Crystal & Space group & Method & Result \\
\hline
C20H30MnN16O4S2 & P-1 & r2SCAN+rVV10 & electron occupation of the 3d subshell per manganese atom 5.2; centre of gravity of the occupied Mn 3d states with respect to the top of the valence band -1.81 eV; electron occupation of the 2p subshell per carbon atom 2.6; centre of gravity of the occupied C 2p states with respect to the top of the valence band -6.39 eV; electron occupation of the 2p subshell per oxygen atom 4.4; centre of gravity of the occupied O 2p states with respect to the top of the valence band -5.33 eV \\
Ti$_{4}$V$_{2}$C$_{3}$S$_{3}$ & C2/c, #15 & r2SCAN & electron occupation of the 3p subshell per sulfur atom 4.6; band center ε_3p − E$_{F}$ of occupied S states -5.26 eV \\
La$_{3}$Se$_{4}$ & I$\bar{4}$3d, #220 & r2SCAN+rVV10 & electron occupation of the 5d subshell per lanthanum atom 1.9; electron occupation of the 4f subshell per lanthanum atom 0.2; band center ε_4f − E$_{F}$ of occupied La states -2.79 eV; electron occupation of the 4p subshell per selenium atom 4.5; band center ε_4p − E$_{F}$ of occupied Se states -4.30 eV \\
EuGa$_{2}$Br$_{8}$ & C2/m, #12 & r2SCAN+rVV10 & electron occupation of the 5d subshell per europium atom 1.0; electron occupation of the 4f subshell per europium atom 7.0; centre of gravity of the occupied Eu 4f states with respect to the top of the valence band -0.04 eV; electron occupation of the 4s subshell per gallium atom 0.8; centre of gravity of the occupied Ga 4s states with respect to the top of the valence band -8.32 eV; electron occupation of the 4p subshell per gallium atom 1.4 \\